| crystal | space group | system | theory | remark | result |
|---|---|---|---|---|---|
| NiRu<sub>2</sub>Al<sub>3</sub> | P-3m1 | - | PBE | - | resistivity times mean free path, ρλ (along c) 17.00 10⁻¹⁶ Ω m² |
| tantalum digermanide | Pnma | keeping the MoGe<sub>2</sub> lattice | LDA | - | density of states within about 0.4 eV of the Fermi level 0.462 states/eV per atom |
| YPdAlO<sub>4</sub> | I4mm | - | PBE | - | density 5.311 g/cm³; mean distance to the nearest neighbour 2.013 Å; lattice constant a 3.858 Å; lattice constant c 12.03 Å; mean distance from the Al site to its 4 nearest neighbours 1.941 Å |
| EuCo<sub>2</sub>Si<sub>2</sub> | I4/mmm | - | PBE | doubtful | density of states within about 0.2 eV of the Fermi level 1.041 states/eV per atom; spin polarisation near the Fermi level 50.90 % |